With r²SCAN with the coupling to phonons, we obtain for AuGe₂Pd₈ (space group C2/m, no. 12) a linear specific heat coefficient at the r2SCAN level of 10.88 mJ/(mol K²).
Calculations on BaLa4Ti4O15 (space group P-3c1) with r²SCAN (remark: without LO-TO splitting) yield a highest Γ-point phonon frequency of 765 cm-1.
Calculations on Pt4SnGe3Te4 (space group R3) (temperature: 300, bands: hse06, carriers: holes, doping: 19) with perturbation theory (r²SCAN) yield an optical dielectric constant (AMSET input) of 26.8.
With r²SCAN+rVV10, we obtain for PbSnGeTe3 (space group Cm) a net magnetization of 0.00 μ_B/atom.
Calculations on Hf₂O₉V₂ (space group C2/m, no. 12) with r²SCAN+U yield a bulk modulus B of 116 GPa.
Calculations on Fe2O3 (space group C2/m) (wavelength: 206) with HSE yield a n(206 nm, HSE06) of 2.00 and an optical birefringence at a wavelength of 206 nm based on the HSE06 electronic structure of 0.021.
Calculations on AsLiO₄Sr (space group P6₃, no. 173) with r²SCAN yield a net magnetization of 0.00 μ_B/atom.
With HSEsol, we obtain for Ag3HgPO4 (space group P1) a volume of 14.3 Å³ per atom.